Computed values

With rev-vdW-DF2//r2SCAN+rVV10, we obtain for clean monoclinic HfO2(-111) substrate after NH2 adsorption (molecular adsorption, coverage 0.76 nm⁻²) (remark: not checked against measurements) an adsorption energy (negative if bound) of -1.33 eV.
Calculations on the etch step (*O)2SiF(OH) + HF(g) + H2O(g) → (*O)SiF2(OH) + *OH + H2O(g) (HF breaking the Si-O back bond, with H2O as the proton's relay) on amorphous SiO2 with a surface OH concentration of 4.1 × 10¹⁴ cm⁻² (site with one Si atom initially bonded to one F (1.59 Å) and three O (1.59, 1.61, 1.63 Å), 1.45 nm² surface cell) with ωB97M-V//r2SCAN+rVV10 (remark: not checked against measurements; a better way to the gas may need less; one patch of a glass that a learned potential made; one site of one small amorphous model; the reference surface relaxed to a lower form; the surface is metastable, as it has a lower form) yield a desorption energy of the gaseous product of 0.65 eV.
With ωB97M-V//ωB97X-D3(BJ), we obtain for dissociative electron attachment to gas-phase CF2=CH giving H⁻ + CF2C (parent molecule: 2,2-difluorovinyl radical) (remark: not checked against measurements) a thermochemical threshold energy at 0 K of 3.51 eV.
Calculations on the gas-phase ion-pair dissociation e⁻ + WCl5(OH2) → WCl4(OH2)⁺ + Cl⁻ + e⁻ with PBE0-D3(BJ)//ωB97X-D3(BJ) (remark: not checked against measurements) yield a thermochemical threshold energy at 0 K of 6.84 eV.
Calculations on the gas-phase ion-pair formation e⁻ + Ga(vinyl)3 → Ga(vinyl)2⁺ + C2H3⁻ + e⁻ with B2GP-PLYP-D3(BJ)//ωB97X-D3(BJ) (remark: not checked against measurements) yield a thermochemical threshold energy at 0 K of 9.04 eV.
Calculations on gaseous MoCpBr2 (name: dibromo(cyclopentadienyl)molybdenum) with r2SCAN-D4//ωB97X-D3(BJ) (remark: not checked against measurements) yield a vertical ionization energy of 7.25 eV, an adiabatic ionization energy of 7.05 eV, a vertical electron affinity of 1.50 eV, an adiabatic electron affinity of 1.72 eV and an anion vertical detachment energy of 1.86 eV.
Calculations on the removal of one fluorine atom from an isolated CF3SO3H molecule to leave CF2SO2OH (parent molecule: trifluoromethanesulfonic acid) with r2SCAN-D4//ωB97X-D3(BJ) (remark: not checked against measurements) yield a bond dissociation energy at 0 K of 5.09 eV.
With r2SCAN+rVV10, we obtain for a pseudomorphic Ru film on Zn(0001) (1 ML) a work function of 5.47 eV, a shortest distance from the first layer to substrate Zn of 2.62 Å, a Bader charge per atom of the first layer of -0.15 e, a magnitude of the top layer's Hirshfeld spin moment per atom of 0.73 μB and a top layer's d-band centre relative to the Fermi level of -1.46 eV.
Calculations on gaseous Zr(NH2)(NMe2)⁺ (doublet, cation of: amido(dimethylamido)zirconium) with ωB97X-D3(BJ) yield a Hirshfeld charge on the Zr atom of 0.92 e, a Hirshfeld charge on the amido ligand of -0.05 e, a Hirshfeld charge on the dimethylamido ligand of 0.13 e, a Hirshfeld spin population on the Zr atom of 0.95, a Hirshfeld spin population on the amido ligand of 0.02 and a Hirshfeld spin population on the dimethylamido ligand of 0.03.
Calculations on wurtzite Al0.67Sc0.33N with Y on 12.5% of the cation sites (stress-free, one quasi-random Al26Sc16Y6N48 cell, single domain) with r2SCAN (remark: the same calculation in r2SCAN+rVV10 missed its lab check) yield a piezoelectric constant d33 of 30.3 pm/V, a piezoelectric constant d31 of -11.3 pm/V, a piezoelectric constant d15 of -2.4 pm/V and a piezoelectric constant d33,f of a clamped film (along c) of 14.67 pm/V.
Calculations on the reaction Hf(NMe2)4 → C8H23HfN4* + H* (by C-H scission; Hf(NMe2)4 = tetrakis(dimethylamido)hafnium) at a full inhibitor layer of chlorotrimethylsilane (bound by SiMe3Cl → SiC3H9* + Cl*; 2.0 per nm²), less one molecule per cell, on W(110) (clean surface) (lateral cell area 1.48 nm², under 10 Pa of gas) with transition-state theory on r2SCAN+rVV10 (remark: not checked against measurements; an unconfirmed saddle; the inhibitors move aside, over an unknown barrier; with estimated vibrations) yield a Arrhenius activation energy of the reaction from the adsorbed state (250 °C) of 0.40 eV, a log10 of the prefactor of the reaction from the adsorbed state in s⁻¹ (250 °C) of 13.1, a log10 of the rate constant of the reaction from the adsorbed state in s⁻¹ (250 °C) of 9.3, a log10 of the reverse rate constant in s⁻¹ (250 °C) of 4.8 and a log10 of the reaction probability per collision (250 °C) of 0.0.
Calculations on a polar o-phase (Pca21) ZrO2 (111) film with 5 layers of metal ions and vacuum on both sides (bulk P ∥ c, 1 × [substitutional N_O on the +P face, H⁺(ads) on the −P face] per 46 Å² cell) with PBEsol on r2SCAN+rVV10 geometries (remark: not checked against measurements) yield a surface energy (mean of both faces, relative to the crystal and free NH3 and H2O at 0 K) of 1.38 J/m2, an energy relative to the bulk monoclinic (P21/c) phase and free NH3 and H2O at 0 K of 445.1 meV per cation, an energy of the crystal that it was cut from relative to the bulk monoclinic (P21/c) phase of 52.3 meV per cation and an energy change from the bare film (per pair of charges put on the faces, taking up NH3 and giving off H2O, negative if favorable) of 0.482 eV.